formula; symmetry; case; method; remark; result
[Ti(H₂NSO₃)(OH)₃(H₂O)₂](aq); -; "octahedral, singlet, ligand bound by 1 amide N; ligand, in any protonation state: sulfamate"; ωB97M-V/SMD//B3LYP-D4 with 12 explicit outer waters; -; sum of IAO charges on the outer-shell water molecules 0.19 e
freestanding (011)-oriented ZrO₂ thin film 8 cation layers thick, cut from the ferroelectric orthorhombic Pca2_1 phase; -; polar axis c, with 2 H2O taken up on each face and 1 × (H⁺ taken off on the positive face and H⁺ added on the negative face) per 38 Å² cell; one-shot HSE06 on r2SCAN+rVV10 orbitals and geometries; "not checked against measurements; rough, as the bare film leaves this phase"; ΔE per cell for H₂O uptake by the bare film (ΔE < 0 is favorable) -4.317 eV
ScPt2In; Fm-3m; r2SCAN structure; r2SCAN + SOC; the lattice has imaginary phonons at 295 K in one or more functionals; "ballistic conductance per unit area across the (001) plane 0.675 ×10¹⁵ S/m²; ballistic conductance per unit area across the (110) plane 0.749 ×10¹⁵ S/m²; ballistic conductance per unit area across the (111) plane 0.794 ×10¹⁵ S/m²"
Si–Si bond cleavage by aqueous F⁻ at the (100)-like SiH₂-Si edge site of the H-terminated Si10 cage cluster; -; 3 further explicit waters, etchant at 1 mol/L, direct path with no adduct; LC-ωPBE-D3(BJ)/SMD//B3LYP-D4; this method missed its lab check; "ΔG(separated reactants → reactant complex) at 25 °C 33.1 kJ/mol; free energy of TS1 (forming Si-F, breaking Si-Si) relative to isolated reactants at 25 °C 116.6 kJ/mol; Gibbs free energy of the intermediate (bond cleaved, new group on the central atom) relative to the separated reactants at 25 °C 100.2 kJ/mol; Gibbs free energy ΔG at 25 °C of the second transition state, in which the Si–O bond forms and hydrogen is transferred, referenced to infinitely separated reactants 116.5 kJ/mol; Gibbs free energy of the product complex relative to the separated reactants at 25 °C 4.3 kJ/mol"